According to PBEsol, Ta2NbC2Si (P-3m1, trigonal) has a volume of 12.9 Å³/atom.